Crystal & Symmetry & Case & measured & Method & Result \\
\hline
φ-AgIn2 & I4/mcm & - & band gap 0 eV (C16, a metal, no gap) & HISS & theoretical energy gap 0.0 eV \\
In₂O₄Zn & - & isolated sheet & - & GGA-PBEsol & D(E) averaged from about 0.2 eV below to about 0.2 eV above E_F 0.181 states/eV per atom; in-plane ⟨Y_2D⟩ 130.4 N/m \\